interstitial H near the interface of Hf0.5Zr0.5O2/SiO2 on Si(001), 1.7 Å into the amorphous SiO2 from interface 2, the first interface of SiO2 with Hf0.5Zr0.5O2, bonded to 1 O at charge +1, bonded to 2 Hf at charge -1, Fermi level at the VBM of Si, against H2 molecules by HISS (remark: one site in one model; not checked against measurements) -> formation energy (charge +1) -0.46 eV, formation energy (charge 0) 2.52 eV
Hf-site In near the a-HfO2/a-InGaZn4O7 interface, a-HfO2, 2.6 Å from interface 1, 7-fold O-coordinated site, EF = VBM of a-InGaZn4O7, μ referenced to tetragonal In and hcp Hf by HISS (remark: one site in one model; a hybrid's energy for a metal is a doubtful reference; not checked against measurements) -> formation energy (charge +1) 5.88 eV, formation energy (charge 0) 8.02 eV
interstitial O near the interface of HfO2/SiO2 on Si(110), 4.0 Å into the amorphous HfO2 from interface 3, the second interface of SiO2 with HfO2, bonded to 2 Hf + 1 O at charge 0, bonded to 3 Hf at charge -2, Fermi level at the VBM of Si, against O2 molecules by HISS (remark: one site in one model; the defect moves or rebonds away from this site; its depth differs with its charge; not checked against measurements) -> formation energy (charge -2) -2.16 eV
Rh(100) with adsorbed CH2CHCH by optB88-vdW//rev-vdW-DF2 (remark: the same calculation in rev-vdW-DF2 missed its lab check) -> formation energy (against CH4(g) and H2(g)) 1.97 eV
adsorbed CH3NHCH on Co/Si-terminated CoSi2(110) by rev-vdW-DF2 (remark: this method missed its lab check) -> formation energy (against CH4(g), NH3(g) and H2(g)) 1.45 eV
F_i in a-In-Ga-Zn-O (In:Ga:Zn = 1:2:1), site where it relaxes to a fluoride ion in the -1 charge state, d(F–Ga) = 2.03 Å, d(F–In) = 2.32, 2.58 Å, EF = EC, μ_F = ½E(F2) by HSE (remark: a learned potential made the glass; not checked against measurements; one site in one model) -> formation energy (charge -1) -3.24 eV
near-interfacial nitrogen vacancy in the SiO2/GaN(1-100) system, 3.3 Å into the GaN from interface 1, at a site bonded to 4 Ga, Fermi level at the VBM of GaN, against N2 molecules by r²SCAN (remark: one site in one model; not checked against measurements) -> formation energy (charge +3) 1.22 eV, formation energy (charge +2) 1.24 eV, formation energy (charge +1) 1.25 eV, formation energy (charge 0) 3.64 eV, formation energy (charge -1) 6.15 eV
Al(CH3)3Cl adsorbed on Al-terminated D023-ZrAl3(110) by rev-vdW-DF2 (remark: this method missed its lab check) -> formation energy (against Al(s), CH4(g), HCl(g) and H2(g)) -0.35 eV
Ir(100) with adsorbed CH2C(C)OH by rev-vdW-DF2 (remark: this method missed its lab check) -> formation energy (against CH4(g), H2O(g) and H2(g)) 2.62 eV
MoF adsorbed on Si-terminated Mo3Si(110) precovered with 5.9 F per nm², 1.35 nm² cell by RPBE//rev-vdW-DF2 (remark: the same calculation in rev-vdW-DF2 missed its lab check on clean surfaces; the layer rearranges into a higher form than its reference, and a lower one may exist) -> formation energy (against Mo(s), HF(g) and H2(g)) 0.67 eV, change in adsorption energy from the clean surface (positive if weaker) 1.08 eV
V_Ga near the interface of SiO2 on polar Al0.25Ga0.75N surfaces, 3.2 Å into the Al0.25Ga0.75N from interface 1, the metal face, (0001), of Al0.25Ga0.75N against SiO2, at a site bonded to 4 N, Fermi level at the VBM of Al0.25Ga0.75N, against α-Ga by HISS (remark: one site in one model; not converged with the cell's size; a hybrid's energy for a metal is a doubtful reference; not checked against measurements) -> formation energy (charge -3) 15.65 eV
interstitial H atom in the vicinity of the a-La2O3/a-HfO2 interface, on the a-La2O3 side, 0.1 Å from interface 1, bonds: 1 O at charge +1, 1 Hf and 2 La at charge -1, Fermi level at the valence band maximum of a-La2O3, chemical potential from H2 molecules by HISS (remark: one site in one model; the H stays a proton, with its electrons on the stack's own atoms; not checked against measurements) -> formation energy (charge 0) 1.29 eV
CH2 on Si-terminated NbSi2(10-12) with 11.7 preadsorbed Si atoms per nm², simulation cell of 1.53 nm² in the surface plane by r2SCAN+rVV10//rev-vdW-DF2 (remark: the same calculation in rev-vdW-DF2 missed its lab check on clean surfaces; the layer has a lower arrangement that the search missed) -> formation energy (against CH4(g) and H2(g)) -0.06 eV, change in adsorption energy from the clean surface (positive if weaker) -0.49 eV
adsorbed CH3CHC on Si/Ti-terminated Ti5Si3(0001) by optB88-vdW//rev-vdW-DF2 (remark: the same calculation in rev-vdW-DF2 missed its lab check; the program warned about an electronic state) -> formation energy (against CH4(g) and H2(g)) 1.71 eV
adsorbed CH2CCH on Hf/N-terminated HfN(100) by r2SCAN+rVV10//rev-vdW-DF2 (remark: the same calculation in rev-vdW-DF2 missed its lab check) -> formation energy (against CH4(g) and H2(g)) 3.45 eV
atomic H adsorbed on Al-terminated RuAl(100) precovered with 14.9 Al per nm², 1.07 nm² cell by RPBE//rev-vdW-DF2 (remark: the same calculation in rev-vdW-DF2 missed its lab check on clean surfaces; the layer is metastable) -> formation energy (against H2(g)) -0.04 eV, change in adsorption energy from the clean surface (positive if weaker) 0.12 eV
O_i in a-In-Ga-Zn-O (In:Ga:Zn = 2:3:1), site hosting a peroxo group at defect charge 0, one O neighboring Ga at 2.09 Å and In at 2.26 and 2.42 Å, its partner In at 2.18 and 2.28 Å, Fermi level at the bottom of the conduction band, with respect to 1/2 O2 by HSE (remark: a learned potential made the glass; not checked against measurements, and a related check on crystals missed; a single hole may be bound too weakly; one site in one model; includes a lasting rearrangement of the glass; a lower form of another sort isn't counted) -> formation energy (charge -1) 0.18 eV
O-site F in amorphous In-Ga mixed oxide ([In]:[Ga] = 1:2), O site, original bond lengths 1.83 Å (Ga), 2.06 Å (In), 2.15 Å (In), Fermi energy at the CBM, relative to ½F2 and ½O2 by HSE (remark: a learned potential made the glass; not checked against measurements; one site in one model; it settled at another place or with other bonds; includes a lasting rearrangement of the glass) -> formation energy (charge +1) -0.48 eV
interstitial H in the near-interface region of the HfO2/Ga-terminated GaAs(001) system, 0.1 Å into the GaAs from interface 2, the lower cation-terminated (001) face of GaAs against HfO2, bonded to 1 O at charge +1, bonded to 1 Ga + 1 Hf at charge -1, Fermi level at the VBM of GaAs, against H2 molecules by HISS (remark: one site in one model; the H stays a proton, with its electrons on the stack's own atoms; not checked against measurements) -> formation energy (charge 0) 0.99 eV
CH3CHI/Ru(0001) with 1.3 preadsorbed C6H5C2H5 per nm², 1.59 nm² cell, PhEt: ethylbenzene by r2SCAN+rVV10//rev-vdW-DF2 (remark: the same calculation in rev-vdW-DF2 missed its lab check on clean surfaces; an adsorbed state may be short-lived) -> formation energy (against CH4(g), HI(g) and H2(g)) 2.05 eV
oxygen vacancy in amorphous mixed In–W oxide, metal ratio In:W = 14:1, average over sites, Fermi energy at the conduction band bottom, with respect to ½O2 by r²SCAN (remark: a learned potential made the glass; not checked against measurements; single trapped electrons weren't searched, and may be lower in hybrids; some of its traps are shallow in r2SCAN, and may ionise in a larger cell; at some sites another trap is over 1 eV lower) -> formation energy (charge 0) 3.63 eV
RhF2 adsorbed on the mixed aluminum/rhodium-terminated (110) face of RhAl already covered with 5.9 Al(CH3) species per square nanometer, simulation cell of 1.01 nm² in the surface plane by rev-vdW-DF2 (remark: this method missed its lab check on clean surfaces; the layer rearranges into a higher form than its reference, and a lower one may exist) -> formation energy (against Rh(s), HF(g) and H2(g)) 0.32 eV, change in adsorption energy from the clean surface (positive if weaker) 0.56 eV
interstitial O atom close to the interface of amorphous HfO2 with single-layer WSe2, 6.8 Å into the amorphous HfO2 from interface 2, bonded to 3 Hf at charge 0, bonded to 3 Hf at charge -2, Fermi level at the VBM of monolayer WSe2, against O2 molecules by r2SCAN+rVV10 (remark: one site in one model; the defect moves or rebonds away from this site; not checked against measurements) -> formation energy (charge 0) 0.60 eV
substitutional fluorine impurity (F_O) in amorphous InGaZnO4 prepared by melt quenching at 3 K/ps, O site with Ga, Zn and In neighbors at 1.82, 1.91 and 2.07 Å in the pristine host, Fermi level at the CBM, relative to ½F2 and ½O2 by HSE (remark: a learned potential made the glass; not checked against measurements; one site in one model) -> formation energy (charge +1) -0.21 eV